Si(100)-(2×1), with one H on each dimer atom, reaction Si-H* + Al(iBu)3 → Si-Al(iBu)2* + isobutane (ligand exchange on a hydrogen-ended surface), 1.18 nm² cell
functional: r2SCAN+rVV10
remark: crowded by its periodic images
change in the supercell dipole moment along the outward surface normal from the pre-reaction surface to the TS: 0.22 e Å
Hirshfeld atomic charge q of the Si reaction center at the transition state: 0.01 e
Hirshfeld atomic charge q of the H reaction center at the transition state: -0.01 e
Hirshfeld atomic charge q of the Al reaction center at the transition state: 0.39 e
Hirshfeld atomic charge q of the C reaction center at the transition state: -0.14 e

α-cristobalite SiO2(101) surface with a coverage of 4.9 F/nm², etch step (*O)2SiF2 + CF3(g) → (*O)SiF2(CF3) + *O• (CF3• breaking the Si-O back bond, from the Si side; once the site has reacted with 1 HF), 1.63 nm² slab model
functional: r2SCAN+rVV10
dipole change Δμ per cell along the outward surface normal (adsorbed-product state minus starting surface): -0.06 e Å

Ge(100)-(2×1), with one H on each dimer atom, etch step (*Ge)2GeF2 + HF(g) + HF(g) → (*Ge)GeF3 + *GeH + HF(g) (HF breaking the Ge-Ge back bond, with a second HF as the proton's relay; once the site has reacted with 1 HF), 1.28 nm² cell
functional: r2SCAN+rVV10
Δμ_z per cell (TS − initial surface, z pointing out of the surface): -0.41 e Å
Δμ_⊥ per cell (outward positive, post-step minus pre-step surface, any gas product gone): -0.13 e Å